Task: estimate the r2SCAN result for monoclinic IrAcNa2O6 [#14].
Answer: electrons per atom (filled shells, O 2p) 4.8 and band centre from the valence band top (filled shells, O 2p) -2.54 eV

Q: What does r2SCAN give for orthorhombic RuScB4 [#55]?
A: The electrons per atom (filled shells, Sc 3d) is 1.7, the band centre from the Fermi level (filled shells, Sc 3d) is -3.59 eV, the electrons per atom (filled shells, Ru 4d) is 7.0, the band centre from the Fermi level (filled shells, Ru 4d) is -3.61 eV, the electrons per atom (filled shells, B 2p) is 2.5 and the band centre from the Fermi level (filled shells, B 2p) is -5.14 eV.